Simulation summary

Q: What does r2SCAN+U give for Li4Ni5O10 in C2/m?
A: The net magnetic moment μ is 0.00 Bohr magnetons per atom.

Task: estimate the r2SCAN result for TlCu₂O₂ in Imma.
Answer: net magnetic moment μ 0.00 Bohr magnetons per atom

Q: What does r2SCAN give for Mg₅S₃Cl₄ in C2/m?
A: The net magnetic moment μ is 0.00 Bohr magnetons per atom.

Task: estimate the r2SCAN+U result for alpha-FeSO4 in Cmcm.
Answer: net magnetic moment μ 0.00 Bohr magnetons per atom

Q: What does r2SCAN+rVV10 give for Na₂CaTa₂O₇ in I4/mmm?
A: The net magnetic moment μ is 0.00 Bohr magnetons per atom.

Q: What does r2SCAN give for D024 ThPd₃?
A: The net magnetic moment μ is 0.00 Bohr magnetons per atom.

Task: estimate the r2SCAN result for Cs₂LiAlF₆ in P4/mmm.
Answer: net magnetic moment μ 0.00 Bohr magnetons per atom

Task: estimate the r2SCAN result for CsTiO(PO4) in P-3.
Answer: net magnetic moment μ 0.00 Bohr magnetons per atom

Q: What does r2SCAN+rVV10 give for Li₄CaAs₂ in R3̄m?
A: The net magnetic moment μ is 0.00 Bohr magnetons per atom.

Q: What does r2SCAN give for Ti₂Fe₂Ru₂SnSb in R3̄m?
A: The net magnetic moment μ is 0.00 Bohr magnetons per atom.

Task: estimate the r2SCAN+U result for LiVRe₂O₆ in R3.
Answer: net magnetic moment μ 0.20 Bohr magnetons per atom

Task: estimate the HSEsol result for LiBaAs in P6̄m2.
Answer: net magnetic moment μ 0.00 Bohr magnetons per atom

Q: What does HSE06 give for TlLuWO₆ in Pc?
A: The net magnetic moment μ is 0.00 Bohr magnetons per atom.

Q: What does PBEsol give for AuInTe₂ in Ibam?
A: The net magnetic moment μ is 0.00 Bohr magnetons per atom.

Task: estimate the r2SCANh result for KYS2 in R-3m.
Answer: net magnetic moment μ 0.00 Bohr magnetons per atom

Task: estimate the r2SCAN+U result for Cs₂FeO(PO₄) in C222₁.
Answer: net magnetic moment μ 0.00 Bohr magnetons per atom

Q: What does PBE give for Hf4Os5Ga in R-3m?
A: The net magnetic moment μ is 0.00 Bohr magnetons per atom.

Q: What does PBEsol give for TlV₅S₈ in C2/m?
A: The net magnetic moment μ is 0.07 Bohr magnetons per atom.

Task: estimate the r2SCAN result for RbZnAs in P6̄m2.
Answer: net magnetic moment μ 0.00 Bohr magnetons per atom

Q: What does LDA give for ScAu₂Al in Fm3̄m?
A: The net magnetic moment μ is 0.00 Bohr magnetons per atom.

Q: What does r2SCANh give for RbNiMoF₆ in F4̄3m?
A: The net magnetic moment μ is 0.56 Bohr magnetons per atom.

Q: What does PBE give for Pd₃Cu in Fm3̄m?
A: The net magnetic moment μ is 0.00 Bohr magnetons per atom.

Task: estimate the r2SCAN result for Ca₃Ni₁₁B₄ in P6/mmm.
Answer: net magnetic moment μ 0.00 Bohr magnetons per atom

Task: estimate the r2SCAN+rVV10 result for AgCuF₆ in R3̄.
Answer: net magnetic moment μ 0.50 Bohr magnetons per atom